crystal & space group & case & theory & remark & lattice thermal conductivity κ$_{L}$ at 200 K [W/mK] & lattice thermal conductivity κ$_{L}$ at 400 K [W/mK] & lattice thermal conductivity κ$_{L}$ at 600 K [W/mK] \\
\hline
ZnInGaO4 & R3m & interstitial H, ordered model, charge +1, no free-carrier scattering, 1e20 defects/cm³, averaged over directions & r2SCAN + T-matrix and Boltzmann transport & this method missed its lab check on dopants that give free carriers; the defect's scattering is probably a little low; the real, disordered material conducts heat much less well; rough, as an atom is too loosely held to be harmonic & 29.4 & 13.9 & 9.31 \\
wurtzite AlN & - & Na in an interstitial position (Na$_{\mathrm{i}}$), charge +1, no free-carrier scattering, 1e20 defects/cm³, averaged over directions & PBEsol (partly with r2SCAN force constants) + T-matrix and Boltzmann transport & the same calculation in r2SCAN missed its lab check on dopants that give free carriers; the defect's scattering is probably a little low & 315 & 139 & 92.3 \\
zinc-blende SiC & - & B-on-C substitution (BC), charge -1, no free-carrier scattering, 1e20 defects/cm³ & r2SCAN + T-matrix and Boltzmann transport & this method missed its lab check on dopants that give free carriers; the defect's scattering is probably a little low; the change in the bonds probably reaches beyond the atoms calculated & 823 & 315 & 195 \\
wurtzite BeO & - & Cl-on-O substitution (ClO), charge +1, no free-carrier scattering, 1e20 defects/cm³, averaged over directions & HSE06 (partly with r2SCAN force constants) + T-matrix and Boltzmann transport & the same calculation in r2SCAN missed its lab check on dopants that give free carriers; the defect's scattering is probably a little low & 322 & 159 & 110 \\
beta-Ga$_{2}$O$_{3}$ & - & Co-on-Ga substitution (CoGa), octahedral Ga site, neutral, 1e20 defects/cm³, averaged over directions & r2SCAN + T-matrix and Boltzmann transport & this method missed its lab check & 29.9 & 13.0 & 8.43 \\
sapphire (Al$_{2}$O$_{3}$) & - & W-on-Al substitution (WAl), charge +3, no free-carrier scattering, 1e20 defects/cm³, averaged over directions & PBEsol (partly with r2SCAN force constants) + T-matrix and Boltzmann transport & the same calculation in r2SCAN missed its lab check on dopants that give free carriers; the defect's scattering is probably a little low & 31.8 & 17.3 & 12.4 \\
cubic diamond (C) & - & B in an interstitial position (B$_{\mathrm{i}}$), charge +1, no free-carrier scattering, 1e20 defects/cm³ & r2SCAN + T-matrix and Boltzmann transport & this method missed its lab check on dopants that give free carriers & 1040 & 468 & 402 \\
diamond-cubic Ge & No. 227 & S at a substitutional site (SGe), charge +1, 1 unpaired electron, no free-carrier scattering, 1e20 defects/cm³ & r2SCAN + T-matrix and Boltzmann transport & this method missed its lab check on dopants that give free carriers; leaves out scattering by the defect's spin or reorientation; sensitive to a small gap between the defect's levels & 42.0 & 25.4 & 18.3 \\
rutile GeO$_{2}$ & No. 136 & N-on-O substitution (NO), charge -1, no free-carrier scattering, 1e20 defects/cm³, averaged over directions & HSE06 (partly with r2SCAN force constants) + T-matrix and Boltzmann transport & the same calculation in r2SCAN missed its lab check on dopants that give free carriers; the defect's scattering is probably a little low & 87.5 & 35.2 & 22.2 \\
zinc-blende GaAs & - & Ta-on-Ga substitution (TaGa), neutral, 2 unpaired electrons, 1e20 defects/cm³ & PBEsol (partly with r2SCAN force constants) + T-matrix and Boltzmann transport & the same calculation in r2SCAN missed its lab check; leaves out scattering by the defect's spin or reorientation; from a small supercell, whose images affect the defect strongly & 29.7 & 16.5 & 11.4 \\
wurtzite GaN & No. 186 & Al-on-Ga substitution (AlGa), neutral, 1e20 defects/cm³, averaged over directions & PBEsol (partly with r2SCAN force constants) + T-matrix and Boltzmann transport & the same calculation in r2SCAN missed its lab check & 269 & 120 & 78.6 \\
3C-GaP & - & O in an interstitial position (O$_{\mathrm{i}}$), neutral, 1e20 defects/cm³ & r2SCAN + T-matrix and Boltzmann transport & this method missed its lab check; rough, as an atom is too loosely held to be harmonic & 77.0 & 42.5 & 29.4 \\